ωB97M-V/SMD//B3LYP-D4 predicts that Si-H cleavage, SiH(GeH₃)₂-H cluster for SiGe, water assisted by H₃PO₄, aqueous (1 M etchant, +3 explicit H2O, direct reaction, no adduct formed) (remark: this method missed its lab check) has an E_elec(RC) rel. to isolated reactants of -29.4 kJ mol⁻¹, a relative electronic energy of the saddle point, Si-O formation, Si-H rupture and 4 H transfers, referenced to the infinitely separated reactants of 88.6 kJ mol⁻¹ and an electronic energy of the post-reactive complex measured from the reactants at infinite separation of -55.2 kJ mol⁻¹.

ωB97M-V/SMD//B3LYP-D4 gives the aqueous cleavage of the Mo-O bond of MoO2(OH)-OMoO2OH (a cluster model of MoO3) by H2SO4 (3 further explicit waters, etchant at 1 mol/L, its parts already together, a path on which the metal first binds the new group) (remark: this method missed its lab check; includes the metal's uptake of water; the metal may hold too few waters; forms with a further bridge, which can be much lower, were left out) an E_elec(RC) rel. to isolated reactants of -87.9 kJ mol⁻¹, a TS1 electronic energy relative to the free reactants (Mo-O bond forms) of -74.1 kJ mol⁻¹, a first-intermediate electronic energy (after the metal binds a new group other than water, before bond cleavage) referenced to the reactants at infinite separation of -100.5 kJ mol⁻¹, an Eel(TS2, H transfer) − Eel(separated reactants) of -62.4 kJ mol⁻¹, a relative electronic energy of intermediate 2 with the bond uncleaved and a new ligand other than water at the metal center (separated reactants = 0) of -57.0 kJ mol⁻¹ and an electronic energy ΔE of the third TS (rupture of the Mo–O bond) measured from the isolated reactants of -57.6 kJ mol⁻¹.

ωB97M-V/SMD//B3LYP-D4 gives water-induced Nb–N bond breaking at an oxidized niobium nitride surface under aqueous conditions (cluster model: NbO(OH)₂-NHNbO(OH)₂) (model with 3 extra explicit waters, bond hydrolysis in pure water) (remark: this method missed its lab check; includes the metal's uptake of water; the metal may hold too few waters; forms with a further bridge, which can be much lower, were left out) an E_elec(RC) rel. to isolated reactants of -150.7 kJ mol⁻¹, a ΔE‡ for Nb–N cleavage relative to separated reactants of -111.8 kJ mol⁻¹ and an electronic energy of the post-reactive complex measured from the reactants at infinite separation of -191.8 kJ mol⁻¹.

ωB97M-V/SMD//B3LYP-D4 predicts that the Si–Si bond of the Si cluster Si(SiH₃)₂F–SiH₃ oxidized by aqueous H₂O₂ in the presence of F⁻ (microsolvated by 3 additional waters, 1 M etchant with its components preassociated, oxidation via a stepwise route) (remark: this method missed its lab check) has an E_elec(RC) rel. to isolated reactants of -55.9 kJ mol⁻¹, an electronic energy of TS1 (Si–O bond formation and H transfer) relative to the separated reactants of -29.3 kJ mol⁻¹, an electronic energy of the intermediate adduct with respect to the isolated reactants of -32.5 kJ mol⁻¹, an electronic energy of the second transition state relative to the separated reactants (Si-O forms, Si-Si breaks, O-O breaks and 2 H transfers) of 4.1 kJ/mol and an electronic energy of the post-reactive complex measured from the reactants at infinite separation of -586.6 kJ mol⁻¹.